DFT results

C3Ta4 (R3m, No. 160) | Ziman's formula (on r2SCAN's electron-phonon coupling, with PBEsol's spin-orbit correction) | phonon-limited (1/ρ)(dρ/dT) at T = 300 K 0.421 % per K